## GaSb(110) surface without adsorbates, neutral Be atom on Ga's site, 1.58 nm² supercell
RPBE//r2SCAN+rVV10 results
remark: r2SCAN+rVV10 missed its lab check
E$_{seg}$ (layer 6 → top layer), negative if favorable: 0.45 eV
E$_{seg}$(6→2), negative = favourable: 0.17 eV
subsurface segregation energy from layer 6 to layer 3, negative if favored: 0.02 eV
E$_{seg}$(6→4), negative = favourable: 0.01 eV

## GaSb(110) surface without adsorbates, neutral Al atom on Ga's site, 1.58 nm² supercell
HSE06-D3(BJ)//r2SCAN+rVV10 results
remark: r2SCAN+rVV10 missed its lab check
E$_{seg}$ (layer 6 → top layer), negative if favorable: 0.17 eV
E$_{seg}$(6→2), negative = favourable: -0.04 eV
subsurface segregation energy from layer 6 to layer 3, negative if favored: 0.00 eV
E$_{seg}$(6→4), negative = favourable: 0.00 eV